DFT (PBEsol) gives a neutral Al-on-Sb antisite defect (site 2 of 6) in Al$_{2}$InSb$_{3}$ (P3m1) (simulation box of 36 atoms) an average outward breathing displacement of the defect's nearest neighbours of -0.126 Å and a maximum host-atom displacement of 0.199 Å.